DFT results

* CHCHCO adsorbed on Ir(100): optB88-vdW//rev-vdW-DF2 (remark: the same calculation in rev-vdW-DF2 missed its lab check) formation energy referenced to gas-phase CH4, H2O and H2 2.84 eV